Calculated properties

At the r²SCAN+rVV10 level, the band of the antisymmetric deformation of CH3 bonded to C (mixed with the antisymmetric deformation of CH3 bonded to O; 2 modes per cell) at the reacting site after the step O-H* + Si(nPr)(OMe)3 → O-Si(nPr)(OMe)2* + MeOH on α-cristobalite SiO₂(101) with a single-silanol density of 4.9 nm⁻² (cell area 1.6 nm²) (remark: such values missed their lab check in r2SCAN+rVV10; the product may have lower forms) shows an intensity-weighted band center in the harmonic approximation of 1481 cm^-1 and a ν̃_harm with H replaced by ²H of 1064 cm^-1. At the rev-vdW-DF2 level, the band of the antisymmetric N-H stretch of NH2 bonded to Si (one mode per cell) at the reacting site after the step N-H* + SiMe3(NMe2) → N-SiMe3* + HNMe2 on Si(100)-(2×1), with one NH2 and one H on each dimer, and every NH2 on the same side of the row (1.2 nm² cell) (remark: the product may have lower forms) shows a harmonic vibrational frequency of 3436 cm^-1. At the DFT-PBEsol level, the band of the Si-F stretch of F bonded to Si (the lower in wavenumber of 2 such; 4 modes per cell) on amorphous Si3N4 with 4.3 F and 4.3 NH per nm² (1.2 nm² cell) (remark: such values missed their lab check in r2SCAN+rVV10; one small patch, and a learned potential made the glass; less sure, as it couples to atoms that were held) shows an intensity-weighted band center in the harmonic approximation of 846 cm^-1. According to ωB97X-D3(BJ), gaseous Pt(OH) (name: hydroxoplatinum) has an ω_harm (mode 1 of 3, numbered by increasing wavenumber) of 577 cm^-1, an ω_harm (mode 2 of 3, numbered by increasing wavenumber) of 927 cm^-1 and an ω_harm (mode 3 of 3, numbered by increasing wavenumber) of 3798 cm^-1. At the rev-vdW-DF2 level, the band of the torsion of OH bonded to Hf (one mode per cell) at the reacting site before the step (O)2HfCl2* + H2O → (O)2HfCl(OH)* + HCl (earlier: HfCl4 binds at O-H and loses Cl as HCl, then the grafted group loses Cl as HCl to another O-H) on HfO₂(1̄11) (monoclinic, hydroxylated, terminal OH 2.3/nm², bridging OH 2.3/nm²) (cell area 1.3 nm²) (remark: such values missed their lab check in r2SCAN+rVV10) shows a harmonic vibrational frequency of 538 cm^-1. According to DFT-r2SCAN, Al on Ga's site next to interstitial N in wurtzite GaN (P63mc) (charge -1, C1 symmetry, local vibrational mode: the highest of 8) has a harmonic frequency of 1071 cm^-1, a harmonic frequency ω with nitrogen-15 substituted for the defect's nitrogen-14 atom of 1047 cm^-1 and a harmonic frequency with ¹⁵N substituted for ¹⁴N at an N site 1.49 Å from the defect N atom of 1062 cm^-1. At the HSE06 at r²SCAN's lattice level, interstitial H next to interstitial N in 4H-SiC (P63mc) (4H polytype, charge 0, Cs symmetry, local vibrational mode: the 2nd highest of 8, a bend or wag of H across its bond to C) shows a harmonic frequency of 1517 cm^-1. According to r²SCAN+rVV10, the band of the rock of CH3 bonded to N (mixed with the rock of CH3 bonded to C; the lower in wavenumber of 2 such; 4 modes per cell) at the reacting site after the step Ge-H* + Hf(NEtMe)4 → Ge-Hf(NEtMe)3* + HNEtMe on (2×1)-reconstructed Ge(100) surface with each dimer atom capped by a single H (cell area 1.3 nm²) (remark: the product may have lower forms) has an intensity-weighted band center in the harmonic approximation of 1108 cm^-1 and a ν̃_harm with H replaced by ²H of 876 cm^-1. According to rev-vdW-DF2, the band of the rock of CH3 bonded to Si (mixed with the antisymmetric Si-C stretch of CH3 bonded to Si; the 2nd highest in wavenumber of 3 such; 2 modes per cell) at the reacting site after the step O-H* + SiMe3(NMe2) → O-SiMe3* + HNMe2 on hydroxylated (111) surface of bixbyite In₂O₃ with a bridging OH density of 3.4 nm⁻² (cell area 1.8 nm²) (remark: such values missed their lab check in r2SCAN+rVV10; the product may have lower forms) has an intensity-weighted band center in the harmonic approximation of 732 cm^-1. According to DFT-r2SCAN, a native O interstitial adjacent to substitutional Zr on the La site (Oᵢ–Zr_La) in hexagonal La₂O₃ (P3̄m1) (charge -1, C3 but nearly C3v symmetry, local vibrational mode: the highest of 2, an asymmetric Zr-O-O stretch) (remark: its lab check passed, but had no case like this) has a harmonic frequency of 742 cm^-1, a harmonic vibrational frequency with ¹⁸O substituted for ¹⁶O at the defect O atom of 715 cm^-1 and a harmonic vibrational frequency with one ¹⁶O atom 2.43 Å from the defect's O replaced by ¹⁸O of 737 cm^-1. According to r²SCAN+rVV10, the band of the antisymmetric Mo-O stretch of O bonded to two Al and Mo (mixed with the bend of OH bonded to two Al; skeletal bend at Al bonded to six O; one mode per cell) at the reacting site after the step O-H* + O-MoF5* → (O)2MoF4* + HF (earlier: MoF6 binds at O-H and loses F as HF) on hydroxyl-terminated α-Al₂O₃(0001) (15.3 μ-OH/nm²) (cell area 1.4 nm²) (remark: such values missed their lab check in r2SCAN+rVV10; the product may have lower forms; less sure, as it couples to atoms that were held) has a harmonic vibrational frequency of 738 cm^-1. According to ωB97X-D3(BJ), gaseous ZrCl2I⁻ (triplet, anion of: dichloroiodozirconium) (remark: a ground state's spin is unsure) has an ω_harm (mode 1 of 6, numbered by increasing wavenumber) of 40 cm^-1, an ω_harm (mode 2 of 6, numbered by increasing wavenumber) of 56 cm^-1, an ω_harm (mode 3 of 6, numbered by increasing wavenumber) of 67 cm^-1, an ω_harm (mode 4 of 6, numbered by increasing wavenumber) of 192 cm^-1, an ω_harm (mode 5 of 6, numbered by increasing wavenumber) of 313 cm^-1 and an ω_harm (mode 6 of 6, numbered by increasing wavenumber) of 337 cm^-1.